DFT results

HSE06 on r²SCAN geometries gives a Ga atom (with a share of the trapped electrons; neighbours O at 1.88, 1.92 and 1.93 Å; nearest metal Ga at 2.78 Å; 1.42 Å from the defect) at an O vacancy (charge 0; the missing O was bonded to 3 Ga; nearest metals Ga at 1.4 Å, Ga at 1.7 Å, Ga at 2.5 Å, Ga at 3.3 Å and Ga at 3.4 Å) in amorphous Ga2O3 (remark: such values missed their lab check; a learned potential made the glass) a gallium-71 quadrupolar coupling C_Q of -23.8 MHz and a η_Q of 0.22.
LAK on r²SCAN geometries gives a Ga atom (bonded to 6 O at 1.88 to 2.20 Å) in amorphous phase of In-Ga-Zn-O with 1:4:1 cation stoichiometry (quenched, defect-free, sample ID 7) (remark: such values missed their lab check; a learned potential made the glass; the sign means little, as η is near 1) a gallium-71 quadrupolar coupling C_Q of -19.2 MHz.
LAK on r²SCAN geometries gives a Ga atom (bonded to 5 O; 2.15 Å from the defect) at an O vacancy holding one H (charge -1; as H on metal; the missing O was bonded to 1 Ga and 3 Zn; nearest metals Zn at 1.7 Å, Zn at 1.9 Å, Ga at 2.2 Å, Zn at 2.6 Å and Ga at 3.2 Å) in a-Ga-Zn-O (cation ratio Ga:Zn = 1:1) (remark: such values missed their lab check; a learned potential made the glass; metals trap two of the electrons) a gallium-71 quadrupolar coupling C_Q of -4.6 MHz.
LAK on r²SCAN geometries predicts that a Ga atom (bonded to 4 O and 1 H; to 5 O without the defect; 1.89 Å from the defect) at an O vacancy with one H 3.2 Å away (charge -1; as H on metal; the missing O was bonded to 3 Ga; the metals nearest to the vacant site are Ga at 1.6 Å, In at 1.8 Å, Ga at 2.1 Å, Ga at 3.1 Å and Ga at 3.4 Å) in amorphous In-Ga oxide (In:Ga = 1:5) (remark: such values missed their lab check; a learned potential made the glass; metals trap two of the electrons, and in HSE06 such forms are almost never as stable as charge +1) has a gallium-71 quadrupolar coupling C_Q of -27.5 MHz.
r²SCAN with semicore states gives a Ga atom (bonded to 4 O at 1.83 to 1.87 Å) in a-In-Ga-O (cation ratio In:Ga = 1:2) (quenched, defect-free, sample ID 8) (remark: such values missed their lab check; a learned potential made the glass) a gallium-71 quadrupolar coupling C_Q of -13.2 MHz.
r²SCAN with semicore states predicts that a Ga atom (bonded to 4 O at 1.82 to 1.86 Å) (the higher in coupling of 2 such) in a-Ga-Zn-O (cation ratio Ga:Zn = 2:1) (quenched, defect-free, sample ID 3) (remark: such values missed their lab check; a learned potential made the glass) has a gallium-71 quadrupolar coupling C_Q of 12.0 MHz.
LAK on r²SCAN geometries predicts that a Ga atom (neighbours O at 1.77, 1.83, 1.86 and 1.88 Å; nearest metal Ga at 3.03 Å; 2.3 Å from the defect) at interstitial H (charge +1; as a hydroxyl; nearest metals Ga at 2.3 Å, Zn at 2.5 Å, In at 2.6 Å, Ga at 3.0 Å and In at 3.2 Å) in amorphous phase of In-Ga-Zn-O with 2:3:1 cation stoichiometry (remark: such values missed their lab check; a learned potential made the glass) has a gallium-71 quadrupolar coupling C_Q of -12.4 MHz and a η_Q of 0.30.
HSE06 on r²SCAN geometries gives a Ga atom (bonded to 4 O; 3.91 Å from the defect) at an O vacancy holding two H (charge 0; as two H on metals; the missing O was bonded to 3 In and 1 Zn; nearest metals In at 2.1 Å, In at 2.1 Å, Zn at 2.3 Å, In at 2.5 Å and Zn at 2.9 Å) in amorphous In-Ga-Zn oxide (In:Ga:Zn = 3:1:1) (remark: such values missed their lab check; a learned potential made the glass) a gallium-71 quadrupolar coupling C_Q of -8.4 MHz.
LAK on r²SCAN geometries gives a Ga atom (with a share of the trapped electrons; neighbours O at 1.85, 1.89 and 2.02 Å; nearest metal In at 2.63 Å; 1.53 Å from the defect) at an O vacancy (charge 0; the missing O was bonded to 1 In and 2 Ga; nearest metals Ga at 1.5 Å, In at 1.9 Å, Ga at 2.2 Å, Ga at 3.4 Å and Ga at 3.5 Å) in amorphous In-Ga-Zn oxide (In:Ga:Zn = 3:2:1) (remark: such values missed their lab check; a learned potential made the glass; the sign means little, as η is near 1) a gallium-71 quadrupolar coupling C_Q of -22.4 MHz and a η_Q of 0.96.
LAK on r²SCAN geometries gives a Ga atom (bonded to 4 O at 1.82 to 1.87 Å) in amorphous phase of In-Ga-Zn-O with 2:1:3 cation stoichiometry (quenched, defect-free, sample ID 3) (remark: such values missed their lab check; a learned potential made the glass) a gallium-71 quadrupolar coupling C_Q of -13.9 MHz.
LAK on r²SCAN geometries gives a Ga atom (bonded to 6 O at 1.90 to 2.17 Å) in a-In-Ga-O (cation ratio In:Ga = 1:1) (quenched, defect-free, sample ID 5) (remark: such values missed their lab check; a learned potential made the glass) a gallium-71 quadrupolar coupling C_Q of 11.0 MHz.
r²SCAN with semicore states predicts that a Ga atom (bonded to 4 O at 1.81 to 1.86 Å) in amorphous phase of In-Ga-Zn-O with 1:3:6 cation stoichiometry (quenched, defect-free, sample ID 8) (remark: such values missed their lab check; a learned potential made the glass) has a gallium-71 quadrupolar coupling C_Q of 19.2 MHz.
LAK on r²SCAN geometries predicts that a Ga atom (bonded to 4 O at 1.81 to 1.95 Å) in amorphous phase of In-Ga-Zn-O with 1:2:1 cation stoichiometry (quenched, defect-free, sample ID 5) (remark: such values missed their lab check; a learned potential made the glass) has a gallium-71 quadrupolar coupling C_Q of 23.5 MHz.
r²SCAN with semicore states predicts that a Ga atom (bonded to 4 O at 1.84 to 1.85 Å) in amorphous phase of In-Ga-Zn-O with 5:1:6 cation stoichiometry (quenched, defect-free, sample ID 7) (remark: such values missed their lab check; a learned potential made the glass) has a gallium-71 quadrupolar coupling C_Q of 15.0 MHz.
HSE06 on r²SCAN geometries predicts that a Ga atom (bonded to 5 O; 3.61 Å from the defect) at an O vacancy (charge +2; the missing O was bonded to 2 Ga and 2 Zn; nearest metals Ga at 2.2 Å, Ga at 2.4 Å, Zn at 2.5 Å, Zn at 2.8 Å and Ga at 3.4 Å) in a-Ga-Zn-O (cation ratio Ga:Zn = 5:1) (remark: such values missed their lab check; a learned potential made the glass) has a gallium-71 quadrupolar coupling C_Q of 18.8 MHz.
HSE06 on r²SCAN geometries gives a Ga atom (bonded to 4 O; 3.54 Å from the defect) at an O vacancy holding two H (charge 0; as two H on metals; the missing O was bonded to 2 In and 1 Ga; nearest metals Ga at 1.9 Å, In at 2.0 Å, In at 2.1 Å, In at 3.4 Å and In at 3.8 Å) in amorphous In-Ga oxide (In:Ga = 2:1) (remark: such values missed their lab check; a learned potential made the glass; the structure isn't a minimum in HSE06; includes a lasting rearrangement of the glass; the sign means little, as η is near 1) a gallium-71 quadrupolar coupling C_Q of -19.3 MHz.